Calculations on the reaction Ru(acac)2(CO)2 → C12H13O6Ru* + H* (by C-H scission; Ru(acac)2(CO)2 = bis(acetylacetonato)dicarbonylruthenium) on bare Pt(111) (1.67 nm² cell, gas at 10 Pa) with transition-state theory on optB88-vdW//r²SCAN+rVV10 (remark: r2SCAN+rVV10 missed its lab check on sticking probabilities; the adsorbed molecule has a nearly broken bond) yield an Arrhenius activation energy of the reaction from the adsorbed state at 250 °C of 0.84 eV and a log10(k/s⁻¹) from the adsorbed state at 250 °C of 4.6.
With transition-state theory on rev-vdW-DF2//r²SCAN+rVV10, we obtain for the reaction Ru(tmm)(CO)3 → Ru(tmm)(CO)2* + CO (Ru(tmm)(CO)3 = tricarbonyl(trimethylenemethane)ruthenium) at a full inhibitor layer of aniline (bound by aniline + OH* → C6H6N* + H2O; 2.7 per nm²) on amorphous MoO3 surface bearing 4.1 OH groups per square nanometer, a model of the native oxide on Mo metal (at a gas pressure of 10 Pa, in a 1.46 nm² simulation cell) (remark: not checked against measurements; from a constrained structure, not a true saddle; one patch of a glass that a learned potential made; with estimated vibrations) an Arrhenius activation energy of the reaction from the adsorbed state at 250 °C of 1.75 eV, a log10(k/s⁻¹) from the adsorbed state at 250 °C of -2.8, a log10 k_r (reverse reaction, k_r in s⁻¹) at 250 °C of 8.0 and a lg of the reactive collision probability at the surface at 250 °C of -14.8.